Computed values

[SevenNet-l3i5+D3(BJ) (machine-learned potential)] AlKTe2 (space group Immm, orthorhombic): relative total energy (C2/c phase taken as zero) = 43.58 meV/atom
[PBEsol+D3(BJ)] AsS (space group P63/mmc) (remark: doubtful: it includes the strain energy of another functional's geometry): relative total energy (C2/c phase taken as zero) = 138.0 meV/atom